First-principles data

[LAK on r2SCAN geometries] amorphous oxide of In and Zn in the atomic ratio 2:1, O atom (bonded to 2 In and 2 Zn at 1.97 to 2.18 Å), defect-free, quenched sample 6 (remark: such values missed their lab check; a learned potential made the glass): C_Q(¹⁷O) = -2.26 MHz
[LAK on r2SCAN geometries] amorphous In-Ga oxide (In:Ga = 1:5), In atom (bonded to 5 O; 3.70 Å from the defect) at an O vacancy holding one H (charge +1; as H on metal; the missing O was bonded to 1 In and 2 Ga; nearest metals Ga at 1.7 Å, In at 2.1 Å, Ga at 2.3 Å, Ga at 3.2 Å and Ga at 3.4 Å) (remark: such values missed their lab check, which had only other elements; a learned potential made the glass): C_Q (e²qQ/h) of ¹¹⁵In = 315 MHz
[optB86b-vdW on r2SCAN geometries] rhodium silicide (RhSi) (Pnma, No. 62), Hf solute, rich limits set by the pure elements or spontaneous vacancies, ignoring other compounds (remark: the same calculation in r2SCAN missed its lab check; may not be converged with the cell's size; this route is in doubt): Q (V_Rh mechanism, equilibrium, Rh-rich, from the most stable site) = 6.92 eV, equilibrium activation energy Q for diffusion via Rh vacancies in the Si-rich limit, measured from its lowest-energy site = 3.55 eV
[PBEsol + Landauer transport] RuAl (CsCl structure) Σ3 (111)[11̄0] STGB containing Ag substituted for Ru, 3.24 solute atoms per nm² (remark: the same calculation in r2SCAN missed its lab check on pure metals' clean boundaries; the solute hardly binds there; the solute's site lies off the boundary plane; may not be converged): solute-induced increase in specific grain boundary resistance = 0.12 fΩ m², resistance–area product (RA) = 1.61 fΩ m², mean reflection coefficient for electrons = 69.1 %, conductance per area from the Landauer formula = 0.4281 ×10¹⁵ S/m²
[RPBE//rev-vdW-DF2] OC(O)CC(O)O(a) → CC(O)O(a) + CO₂(a) on the platinum (111) surface: energy barrier for the surface reaction from the adsorbed initial state = 0.72 eV
[r2SCAN meta-GGA] B_Si near the SiO₂/Si₃N₄ interface, 0.8 Å into the amorphous SiO2 from interface 2, at a site bonded to 1 N + 3 O (remark: one site in one model; one charge is only metastable; the same calculation in HSE06 missed its lab check): ε(+1/0) − E_VBM, a-Si₃N₄ = -1.48 eV, ε(0/-1) − E_VBM, a-Si₃N₄ = -0.10 eV
[harmonic transition-state theory on r2SCAN+rVV10//rev-vdW-DF2] reaction AlH3(N(CH3)3)* → AlH3* + N(CH3)3* on Ru(0001) precovered with 2.5 acac per nm², 1.59 nm² cell, acac: acetylacetonate (remark: the same calculation in rev-vdW-DF2 missed its lab check on clean surfaces' barriers; the barrier may be too high, as the path starts above the reactants' lowest state; only an estimate, as no saddle converged; may be too fast, as any rise to the separated fragments isn't counted): decadic logarithm of the forward rate coefficient in s⁻¹ at 200 °C = -10.5, decadic logarithm of the forward rate coefficient in s⁻¹ at 300 °C = -6.2, decadic logarithm of the forward rate coefficient in s⁻¹ at 400 °C = -3.2, log10 of the unblocked reaction probability per gas-surface encounter at 300 °C (no blocking by the layer) = 0.0
[r2SCAN+rVV10] α-cristobalite SiO₂(101) at a hydroxyl coverage of 4.9 nm⁻² (one OH per silanol Si), reaction La-O-H* + ZnEt2 → La-O-ZnEt* + C2H6 (next cycle's ligand exchange; following O-H* + LaCp3 → O-La(C5H5)2* + CpH and then O-La(C5H5)2* + H2O → O-La(C5H5)(OH)* + CpH and then O-La(C5H5)(OH)* + H2O → O-La(OH)2* + CpH; the grafted La is bonded to two O and two OH of the surface), 1.63 nm² cell (remark: this method missed its lab check on barriers; a higher saddle may lie on the way; the starting surface has a lower form): energy of the transition state with respect to the infinitely separated reactants = -0.74 eV, activation barrier for the reverse reaction, starting from the adsorbed products = 1.90 eV
[RPBE//rev-vdW-DF2] CH₃CH₂C adspecies on the Al termination of Ni₂Al₃(101̄1) (remark: the same calculation in rev-vdW-DF2 missed its lab check): formation energy relative to CH₄(g) and H₂(g) = 2.32 eV
[LAK on r2SCAN geometries] amorphous oxide of In and Ga in the atomic ratio 1:2, Ga atom (bonded to 4 O; 3.59 Å from the defect) at interstitial H (charge -1; as a hydroxyl; nearest metals Ga at 2.4 Å, In at 2.8 Å, Ga at 2.9 Å, Ga at 3.1 Å and Ga at 3.4 Å) (remark: such values missed their lab check; a learned potential made the glass; metals trap two of the electrons, and in HSE06 such forms are almost never as stable as charge +1): quadrupole interaction constant C_Q of the ⁷¹Ga nucleus = 26.6 MHz
[DD-PBE0 on HSE06 geometries] beta-Si3N4 (P63/m), interstitial Rh, charge -2, spin 1/2, about C3h symmetry, nucleus: N with 3 Si at 1.73 to 1.78 Å and 1 Rh at 2.55 Å, 2.55 Å from the atom with the most spin, mean of 3 alike (remark: this charge is never the stable one): isotropic part of the nitrogen-14 hyperfine tensor = 16.2 MHz, ¹⁴N anisotropic hyperfine constant b (A∥ = a + 2b) = 2.72 MHz, quadrupolar coupling constant CQ for nitrogen-14 = -1.67 MHz, net unpaired spin inside the atomic Voronoi polyhedron = 0.056 electrons
[PBEsol on r2SCAN+rVV10 geometries] short-circuited TiN(111)/Pca2_1-HfO₂(001)/TiN(111) heterostructure with each electrode terminated by its Ti plane, 8 cation planes thick, rock-salt TiN strained to fit the film, abrupt single-domain model, polarization counted from cubic fluorite, with 1 O removed for each outermost cation at its top interface, polarized away from the top interface (remark: not checked against measurements; an energy is sensitive to spin; includes any change in the interface's reconstruction): reduction energy of the stoichiometric interface (relative to O₂ at 0 K, uncorrected) = 5.37 eV per O removed
[HSE06 hybrid DFT] an O vacancy near the interface of Hf0.5Zr0.5O2/SiO2 on Si(001), 1.0 Å into the amorphous SiO2 from interface 4, the lower (001) face of Si against SiO2, at a site bonded to 2 Si (remark: one site in one model; this method missed its lab check): Fermi-contact term A_iso for Si-29, atom of highest spin density, q = +1 = -495.3 MHz
[optB88-vdW//rev-vdW-DF2] HCHO on Rh(111) with 1.9 preadsorbed MeCp ligands per nm², 1.57 nm² cell (remark: the same calculation in rev-vdW-DF2 missed its lab check on clean surfaces; the clean surface's cell may differ in width): adsorption energy relative to that on the clean surface (positive = destabilized) = 0.01 eV
[r2SCAN meta-GGA] monoclinic hafnium oxide, complex formed by Ti on the Hf site and a missing O atom, on the O site with 3 Hf neighbours at a mean 2.08 Å, net spin 2 μB at charge 0 and 1 μB at charge -1, in a metastable form at charge -1 (remark: the spin is unsure; the host also self-traps holes; such values missed their lab check): free-to-bound emission linewidth at 0 K (hole capture in charge state -1) = 0.47 eV
[binary-encounter-Bethe (BEB) theory on Hartree-Fock orbitals with an ωB97M-V threshold] gaseous NiS, name: nickel monosulfide (remark: not checked against measurements): k_ion (Maxwellian electrons, kBT = 2 eV) = 4.7e-16 m³/s, k_ion (Maxwellian electrons, kBT = 3 eV) = 2.9e-15 m³/s, k_ion (Maxwellian electrons, kBT = 5 eV) = 1.5e-14 m³/s
[PBE0-D3(BJ) on r2SCAN+rVV10 geometries] amorphous SiOC (9 at.% C, no H, modeled as Si₄₂C₁₀O₆₄), reaction Si-C + HCl → Si-Cl + H-C of one molecule with one Si-C bond, at one 1.89 Å bond picked as typical, with the attacked Si bonded to 3 O and 1 C, and the leaving C to 4 Si at angles of 107°, 114° and 117° to the bond (remark: the same calculation in r2SCAN+rVV10 missed its lab check on reaction energies; the glass is a bond-switching model): reaction energy relative to the gas-phase molecule and the pristine glass (negative = exothermic) = 1.79 eV
[HSE06 on r2SCAN+rVV10 geometries] zinc blende AlN with Zn on 12.5% of the cation sites and Ge on 12.5% of the cation sites, stress-free, one quasi-random Al36Zn6Ge6N48 cell (remark: not checked against measurements): valence-band maximum relative to that of the wurtzite phase, aligned at the anions = -0.20 eV, LUMO level relative to the wurtzite phase's LUMO, aligned at the anions = -0.11 eV
[HSE06 hybrid DFT] 4H-SiC (P63mc), O on C's site next to a vacancy of C, on the hexagonal site of C and the quasi-cubic site of C, net spin 0 μB at charge +2 and 1 μB at charge +1 (remark: such values missed their lab check): relaxation energy in charge state +2, from the equilibrium geometry of charge state +1 = 0.55 eV, dimensionless Huang–Rhys coupling constant S for the defect relaxing in charge state +2 from its charge +1 geometry = 13, accepting-mode phonon energy ħΩ for charge state +2, along the +2/+1 configuration coordinate = 39 meV, relaxation energy in charge state +1, from the equilibrium geometry of charge state +2 = 0.58 eV, dimensionless Huang–Rhys coupling constant S for the defect relaxing in charge state +1 from its charge +2 geometry = 12, accepting-mode phonon energy ħΩ for charge state +1, along the +2/+1 configuration coordinate = 43 meV
[ωB97M-V/C-PCM//B3LYP-D4] Si(OH)₂F-CH₂SiH₃ Si-C bond oxidation by aqueous H₂O₂, cluster model of SiC or SiCO, 3 further explicit waters, etchant at 1 mol/L, multistep oxidation (remark: this method missed its lab check): free energy of the pre-reaction complex with respect to the isolated reactants at 25 °C = 21.5 kJ mol⁻¹, relative Gibbs energy of the intermediate adduct (25 °C, separated reactants taken as zero) = 70.9 kJ mol⁻¹, ΔGPC relative to isolated reactants (T = 25 °C) = -295.5 kJ mol⁻¹
[LAK on r2SCAN geometries] P-4m2 InAlP₂ with 6.8×10²⁰ Sn atoms/cm³ occupying 6.25% of the Al positions, ordered alloy, periodic array of neutral dopants, at the undoped r2SCAN lattice, no spin-orbit coupling (remark: not checked against measurements): Sn share of the CB edge = 3.7 %, conduction band edge spin splitting (minority minus majority) = 0.016 eV
[HSE06 hybrid DFT] bixbyite In2O3 (Ia-3), Ga on In's site next to Zn on In's site, charge 0, spin 1/2, on the In site with 6 O at a mean 2.18 Å and the In site with 6 O at a mean 2.19 Å, about C1 symmetry, nucleus: In with 6 O at 2.13 to 2.31 Å, 2.31 Å from the atom with the most spin (remark: a lower, rearranged state exists; the isotropic part lacks core polarization): ¹¹⁵In hyperfine A-tensor eigenvalue with the smallest absolute value = -45.8 MHz, A(¹¹⁵In) principal value (second largest in magnitude) = -47.6 MHz, largest-magnitude principal value of the ¹¹⁵In hyperfine tensor = -53.6 MHz
[ωB97X-D3(BJ)] protonolysis reaction Ga(C₂H₅)(NH₂)₂(g) + NH₃(g) → Ga(NH₂)₃(g) + C₂H₆(g): length of the reacting Ga–C bond in the first reactant = 1.96 angstrom, Mayer bond order of the reacting Ga-C bond in the first reactant = 1.03, atomic charge of Ga in the first reactant from Hirshfeld population analysis = 0.52 e, internuclear distance of the reacting H–N bond in the second reactant = 1.01 angstrom, H-N Mayer BO (reacting bond, reactant 2) = 1.00
[LAK on r2SCAN geometries] a-InGaZnO (In:Ga:Zn = 3:1:1), In atom (bonded to 6 O; 3.67 Å from the defect) (the higher in coupling of 2 such) at an O vacancy with one H 2.7 Å away (charge -1; as H on metal; the missing O was bonded to 2 In and 1 Ga; the metals nearest to the vacant site are In at 1.5 Å, Ga at 1.7 Å, In at 2.9 Å, Zn at 3.2 Å and In at 3.3 Å) (remark: such values missed their lab check, which had only other elements; a learned potential made the glass; metals trap two of the electrons, and in HSE06 such forms are almost never as stable as charge +1; includes a lasting rearrangement of the glass): C_Q (e²qQ/h) of ¹¹⁵In = 239 MHz
[HSE06 hybrid DFT] interstitial O in amorphous In-Ga-Zn oxide (In:Ga:Zn = 5:1:3), at a site where it rests at charge 0 as a peroxide ion, with O bonded to Zn at 2.03 Å, In at 2.18 Å, In at 2.65 Å, and O bonded to In at 2.10 Å, In at 2.16 Å (remark: a learned potential made the glass; not checked against measurements, and a related check on crystals missed; a single hole may be bound too weakly; one site in one model): acceptor level (0/1-) below Ec = 0.53 eV
[B3LYP-D4/C-PCM with no outer waters] [Hf(C₂H₄NO₂)(C₂H₅NO₂)(OH)(H₂O)₃]²⁺ in aqueous solution, pentagonal bipyramidal, singlet, ligand bound by 1 amine N and 2 carboxyl O, protonated at amine N; ligand, in any protonation state: glycinate: length of the O–H bond to the most positive H atom = 0.972 angstrom, zero-point vibrational energy = 633.6 kJ mol⁻¹, CN of Hf = 7
[RPBE//rev-vdW-DF2] Al(CH₃)₂Cl on the Al/Ir-terminated (110) surface of IrAl at an initial F coverage of 9.8 atoms nm⁻², 1.02 nm² cell (remark: the same calculation in rev-vdW-DF2 missed its lab check on clean surfaces; the surface itself rearranges; the layer rearranges into a higher form than its reference, and a lower one may exist; an adsorbed state may be short-lived; it may split as it lands; the layer has a lower arrangement that the search missed; the search may have missed a lower arrangement of the layer; may include a further rebuilding of the surface): binding energy to the surface (negative if bound) = -1.01 eV, adsorption energy relative to that on the clean surface (positive = destabilized) = -0.14 eV
[r2SCAN+rVV10] (111) CdF₂ surface, reaction Cd* + 2 F* + SiH4(g) → Cd vacancy + CdHF(g) + SiH3F(g) at a top Cd atom (originally bonded to 7 F), 1.50 nm² cell (remark: this method missed its lab check on which materials etch): energy of the overall reaction per atom removed = 3.59 eV
[ωB97X-D3(BJ)] transition state for the gas-phase ligand-exchange reaction TiF₄ + SnCl₄ → TiClF₃ + SnCl₃F, singlet path, step 1 of 2: absolute value of the imaginary frequency = 32 cm⁻¹, net charge of the first reactant fragment from Hirshfeld population analysis = -0.09 e
[RPBE on r2SCAN+rVV10 geometries] orthorhombic (Pca2_1) ZrO₂(111) ferroelectric capacitor with Ru(0001) electrodes at zero bias, 6 cation planes thick, hcp Ru strained to fit the film, abrupt single-domain model, polarization counted from cubic fluorite, with 1/2 O removed for each outermost cation at its top interface, at the top electrode (remark: the same calculation in r2SCAN+rVV10 missed its lab check; includes any change in the interface's bonding): electron barrier change ΔΦn upon polarization switching (away from the electrode minus toward it) = -0.01 eV
[ωB97M-V/C-PCM//B3LYP-D4] cleavage of the Si–O bond by aqueous HF₂⁻ in the Si(OSiH₃)F₂-OSiH₃ cluster model of SiO₂, 1 further explicit water, etchant at 1 mol/L, associative path (remark: this method missed its lab check; with so few waters the separated reactants lie too high, so the etchant seems too reactive): ΔGPC relative to isolated reactants (T = 25 °C) = -8.4 kJ mol⁻¹
[HSE06 (partly with r2SCAN force constants) + T-matrix and Boltzmann transport] diamond cubic Si (Fd-3m), I on Si's site, charge +2, 1 unpaired electron, no free-carrier scattering (remark: the same calculation in r2SCAN missed its lab check on dopants that give free carriers; leaves out scattering by the defect's spin or reorientation; from a small supercell, whose images affect the defect strongly): defect concentration for a 10% reduction in lattice thermal conductivity at room temperature = 1.5e+18 cm^-3, defect concentration for a 50% reduction in lattice thermal conductivity at room temperature = 3.5e+19 cm^-3